Simulation summary

formula	space group	system	method	remark	result	observed
Li2BaCaP2	P-3m1	-	HSE06 hybrid DFT	-	calculated largest eigenvalue gap in the neighborhood of the Fermi level 1.369 eV; calculated E_gap (HOMO-LUMO) 1.369 eV	-
Ca2Pt2GaSn3	Cm	-	r2SCAN meta-GGA	-	θ_D from the mean sound velocity 242.8 K	-
Zr4S3OH4Br4	R3m	-	DFT-LDA	doubtful: it includes the strain energy of another functional's geometry	enthalpy of mixing ΔH_mix from the R3m end members ZrSHBr and ZrOHBr 7.894 meV atom⁻¹	-
CoNiCu3	R3m	(11-20) facet, 5.0-Å-thick slab	HSE06 hybrid DFT	-	work function φ 4.19 eV	-
Ba2Bi2S5	C2/m	(110) facet, 9.7-Å-thick slab	HSE06 hybrid DFT	-	calculated band-gap energy 2.04 eV	-
LaSc5Rh4	P4/mmm	-	PET-OMat-S (machine-learned potential)	-	formation energy -0.77 eV per atom	-
Ba2AuP	R3m	(11-20) facet, 9.1-Å-thick slab	HSE06 hybrid DFT	-	ionisation energy 2.88 eV	-
Ba2Sr6Au	Fm-3m	(111) facet, 14.1-Å-thick slab	HSE06 hybrid DFT	doubtful: it includes the strain energy of another functional's geometry	E_surf 0.31 J m⁻²	-
CuHgF5	C2/m	substitutional cadmium on the copper site, 1 out of 4	HSE06 hybrid DFT	doubtful: the moment doesn't fit the electron count, so bands are partly filled on this k-mesh	calculated largest eigenvalue gap in the neighborhood of the Fermi level 1.688 eV; calculated E_gap (HOMO-LUMO) 0.000 eV; total spin magnetic moment of the cell 1.751 μB; maximum spin magnetic moment on a single atom 1.177 μB	-
Pt3Ag	R-3m	(11-20) facet, 8.3-Å-thick slab	HSE06 hybrid DFT	-	calculated band-gap energy 0.00 eV	-
face-centered cubic Au	-	(10-11) facet, 12.1-Å-thick slab	PET-OMat-S (machine-learned potential)	-	E_surf 0.63 J m⁻²	Au (fcc, Fm-3m): mean surface energy = 1.4 J/m² (solid surface tension)
K2NbCl6	P-3m1	(10-10) facet, 11.9-Å-thick slab	HISS+SOC	doubtful: it includes the strain energy of another functional's geometry	E_surf 0.09 J m⁻²	-
Na6CdGe2	C2/m	substitutional antimony on the cadmium site, 1 out of 4	r2SCAN meta-GGA	-	energy of substitution 0.07 eV	-
MgLaSn	P4/nmm	-	GGA-PBEsol	without LO-TO splitting	highest Γ-point phonon frequency 239 cm⁻¹	-
Al3B2As5	Imm2	(100) facet, 3.7-Å-thick slab	r2SCAN meta-GGA	-	E_surf 0.62 J m⁻²	-
RuWO5	Amm2	(110) facet, 4.0-Å-thick slab	PET-MAD-S 1.6 (machine-learned potential)	-	E_surf 1.02 J m⁻²	-
BaTeSe2	C2/c	-	GGA-PBEsol	-	unit-cell edge length a 6.976 angstrom; lattice parameter b 9.439 angstrom; lattice constant c 7.366 angstrom; density ρ 5.923 g cm⁻³; average nearest-neighbor distance 2.775 angstrom; interaxial angle β in the conventional cell 102.1 deg	-
CdSbSe2I	C2/m	neutral cadmium-on-antimony antisite defect, periodic cell with 30 atoms	r2SCAN meta-GGA	-	calculated largest eigenvalue gap in the neighborhood of the Fermi level 1.646 eV; calculated E_gap (HOMO-LUMO) 0.000 eV	-
RhCo	I41/amd	(100) surface, 5.4 Å film	HSE06 hybrid DFT	-	net magnetic moment μ 1.65 μB/atom	-
VWSn	I4/mmm	(101) facet, 12.5-Å-thick slab	AM05	doubtful: it includes the strain energy of another functional's geometry	E_surf 2.34 J m⁻²	-
perovskite YGaO3	Pnma	(100) surface, 8.3 Å film	r2SCAN+D3(BJ)-ATM	-	electron affinity 3.17 eV	-
LiLa2FeO6	R-3	substitutional gold on the iron site, 1 out of 4	HSE06 hybrid DFT	not the ground state	energy of substitution 4.82 eV	-
TaCo2Al	Fm-3m	(110) facet, 8.3-Å-thick slab	HISS	doubtful: it includes the strain energy of another functional's geometry	E_surf 2.76 J m⁻²	-
In3Al4P2As5	Cm	-	MACE-MPA-0 (machine-learned potential)	-	Voigt–Reuss–Hill shear modulus 29.07 GPa; Hill-averaged Young's modulus 76.61 GPa; VRH Poisson's ratio 0.318; theoretical Vickers hardness (H_v, empirical model) 4.389 GPa; polycrystalline longitudinal sound velocity 5.076 km/s; v_t (polycrystal) 2.623 km/s	-